Calculated properties

## CaMn4Ge6 [I-42m]
r²SCAN results
remark: doubtful
lowest optical-branch frequency at the BZ center (negative for an imaginary mode): 28.98 cm^-1

## Rh2AgSi [P4/mmm]
GGA-PBEsol results
lowest optical-branch frequency at the BZ center (negative for an imaginary mode): 99.64 cm^-1

## Ga2SSeTe [Cm]
GGA-PBEsol results
lowest optical-branch frequency at the BZ center (negative for an imaginary mode): 45.64 cm^-1

## BaRu2O6 [Pbam]
GGA-PBEsol results
lowest optical-branch frequency at the BZ center (negative for an imaginary mode): 53.65 cm^-1

## Ni3Au2CuSn6 [P-31m]
GGA-PBEsol results
lowest optical-branch frequency at the BZ center (negative for an imaginary mode): 48.96 cm^-1

## RbCl3 [P-1]
PET-OMat-S (machine-learned potential) results
lowest optical-branch frequency at the BZ center (negative for an imaginary mode): 25.33 cm^-1

## PbVAsO6 [P312]
GGA-PBEsol results
lowest optical-branch frequency at the BZ center (negative for an imaginary mode): -126.8 cm^-1

## MgZr3 [R-3m]
EAM (force field) results
lowest optical-branch frequency at the BZ center (negative for an imaginary mode): 54.85 cm^-1

## BaVN3 [Cmcm]
PET-OMat-S (machine-learned potential) results
lowest optical-branch frequency at the BZ center (negative for an imaginary mode): -31.23 cm^-1

## La2YNi [P4mm]
PET-OMat-S (machine-learned potential) results
lowest optical-branch frequency at the BZ center (negative for an imaginary mode): 53.57 cm^-1

## LaPd2GeSb [P4/nmm]
PET-OMat-S (machine-learned potential) results
lowest optical-branch frequency at the BZ center (negative for an imaginary mode): 42.18 cm^-1

## BaAuSn [P-6m2]
GGA-PBEsol results
lowest optical-branch frequency at the BZ center (negative for an imaginary mode): 73.02 cm^-1